Computed values

## intergranular diffusion of Se along the Σ5 (210)[001] symmetrical tilt boundary in fcc Ag
DFT-PBEsol results
remark: the same calculation in r2SCAN missed its lab check; may depend on the cell's width
segregation energy from its most stable site in bulk Ag (negative if bound): -0.50 eV